DFT results

crystal; system; functional; remark; largest deviation of a cell angle from 90° [degrees]
La-doped rutile TiO2 with 2 La replacing Ti and 1 O vacancy per 16 formula units; lowest arrangement found, stress-free, space group P1, the ideal rutile cell's axes a ≤ b; PBEsol; "not checked against measurements; the rutile cell is partly reconstructed; the rutile cell can't hold a distortion that may lower it"; 4.6